Calculated properties

Calculations on NaReN2 (space group R3m) with r²SCAN yield a magnetic moment of 0.00 μB/atom. With r2SCAN+rVV10, we obtain for NiSn2 (space group Fm-3m) a magnetic moment of 0.00 μB/atom. With r²SCAN, we obtain for cubic monocalcium silicate perovskite (space group Pm-3m) a magnetic moment of 0.00 μB/atom. With r2SCAN+D4, we obtain for ThTeF2 (space group P4/nmm) a magnetic moment of 0.00 μB/atom. Calculations on Pb2ZnTeO6 (space group Fm-3m) with r2SCAN+rVV10 yield a magnetic moment of 0.00 μB/atom. Calculations on CsPd3Hg5 (space group P6/mmm) with r²SCAN yield a magnetic moment of 0.00 μB/atom. With r²SCAN, we obtain for TiSiS (space group P4/nmm) a magnetic moment of 0.00 μB/atom. With r2SCAN+rVV10, we obtain for AuGaO2 (space group P63/mmc) a magnetic moment of 0.00 μB/atom. Calculations on DyMgSi (space group Pnma) with r²SCAN (remark: 4f moments left out; the magnetic order is undecided) yield a magnetic moment of 0.11 μB/atom. With r²SCAN, we obtain for Rh3In7 (space group Im-3m) a magnetic moment of 0.00 μB/atom. With r2SCAN+rVV10, we obtain for RbScS2 (space group R-3m) a magnetic moment of 0.00 μB/atom. With r²SCAN, we obtain for Gd2CuAuPb2 (space group P3m1) a magnetic moment of 0.00 μB/atom. Calculations on Ca3Pr3Mg4Pd12 (space group R3m) with r²SCAN (remark: 4f moments left out) yield a magnetic moment of 0.00 μB/atom. With r2SCAN+rVV10, we obtain for RbPbBr3 (space group R-3) a magnetic moment of 0.00 μB/atom. Calculations on ThSiTe (space group P4/nmm) with r²SCAN yield a magnetic moment of 0.00 μB/atom. Calculations on potassium pentafluorotellurate(IV) (space group P4/nmm) with r²SCAN yield a magnetic moment of 0.00 μB/atom.